{"formula": "hydroxylated (001) surface of anatase TiO2 with 4.7 terminal OH groups per nm²", "case": "Ti atom (in ClHOTi; bonded to O and Cl, and to 2 O of the surface) of the adsorbed product of the step (O)2TiCl2* + H2O → (O)2TiCl(OH)* + HCl (earlier: TiCl4 binds at O-H and loses Cl as HCl, then the grafted group loses Cl as HCl to another O-H), adsorption density 0.78 nm⁻²", "xc": "HSE06 ΔSCF on r²SCAN+rVV10 geometries", "remark": "its lab check passed, but had no case like this; the real surface's full reconstruction is left out; the product may have lower forms; less sure for a transition metal in a compound", "binding energy offset of the titanium 2p3/2 photoemission peak from the substrate's own peak [eV]": -0.65}